First-principles data

We ran r2SCANh on KNbO2F2 (space group Pbcm, orthorhombic) and found that its volume is 15.5 A^3/atom.